With r2SCAN+rVV10 on r2SCAN geometries, we obtain for cleavage through a sheet of Be on Al sites in the (111) plane of Al in Fm-3m (3.63 Be per nm² or 1 per 4 primitive cells of the plane, neutral cell, cut between atomic planes 2.30 Å apart) (remark: not checked against measurements) a relaxed work of separation W_sep (both surfaces combined) of 2.30 J m-2.
Calculations on brittle cleavage on a (111) plane containing an interstitial hydrogen layer in Cu in Fm-3m (H coverage 6.03 atoms nm⁻² or 1 per 3 primitive 1×1 cells, no net cell charge, cleavage through a 2.06 Å interlayer gap) with RPBE on rescaled r2SCAN geometries (remark: not checked against measurements) yield a relaxed work of separation W_sep (both surfaces combined) of 1.651 J m-2.